Task: estimate the r²SCAN+rVV10//rev-vdW-DF2 result for the reaction WH2Cp2(g) + 10 HCOOH(g) → W(s) + 20 CO(g) + 16 H2(g) (remark: this method missed its lab check, putting depositions too far uphill).
Answer: reaction energy without zero-point or thermal corrections 25.27 eV, reaction free energy ΔG(T = 200 °C, p_i = 1 bar for each gas) 4.60 eV, reaction free energy ΔG(T = 300 °C, p_i = 1 bar for each gas) 1.13 eV and reaction free energy ΔG(T = 400 °C, p_i = 1 bar for each gas) -2.36 eV